* tetragonal PtSi4 (P4/nbm), point defect Si_Pt^0, 40-atom simulation cell: PBEsol density of states N(E) averaged over approximately E_F ± 0.4 eV 0.360 states/eV per atom
* trigonal Sc2VN3 (P-3m1), point defect Cd_V, site fraction 1/4: LDA density of states N(E) averaged over approximately E_F ± 0.4 eV 0.317 states/eV per atom
* hexagonal WTaTe4 (P-6m2), point defect O_i^0, 24-atom simulation cell: rev-vdW-DF2 density of states N(E) averaged over approximately E_F ± 0.4 eV 0.434 states/eV per atom
* cubic AuLi3 (Fm-3m), point defect Ag_Au, site fraction 1/8: r²SCAN density of states N(E) averaged over approximately E_F ± 0.4 eV 0.315 states/eV per atom
* MgAgSb (F-43m), Si substituting for Sb, 1 in 8: PBEsol density of states N(E) averaged over approximately E_F ± 0.4 eV 0.156 states/eV per atom
* triclinic Ir3Te4Se4 (P-1), point defect Ir_Te^0 (site 2 of 2), 33-atom simulation cell: rev-vdW-DF2 density of states N(E) averaged over approximately E_F ± 0.4 eV 0.394 states/eV per atom
* TiWN (P3m1), Mn substituting for W, 1 in 9: PBE density of states N(E) averaged over approximately E_F ± 0.4 eV 0.469 states/eV per atom, DOS spin polarization near E_F 2.75 %, total spin moment m_s of the cell 1.69 μB, highest spin moment of any atom 1.970 μB
* Be4CuAl (Cm), under -4.5% of biaxial strain in the (110) plane: PBE density of states N(E) averaged over approximately E_F ± 0.4 eV 0.150 states/eV per atom
* TiNbCN (I-4m2), B substituting for N (next to 4 Nb and 2 Ti), 25% B: RPBE density of states N(E) averaged over approximately E_F ± 0.4 eV 0.329 states/eV per atom
* YCl, point defect S_Cl in a sheet, S doping level: 25%: PBEsol density of states N(E) averaged over approximately E_F ± 0.4 eV 0.898 states/eV per atom
* cubic ordered Hf0.75Zr0.25N (Pm-3m), point defect Zr_Hf^0, 32-atom simulation cell: PBE density of states N(E) averaged over approximately E_F ± 0.4 eV 0.306 states/eV per atom
* orthorhombic ZrMoSi (Fmmm): LDA density of states N(E) averaged over approximately E_F ± 0.4 eV 0.743 states/eV per atom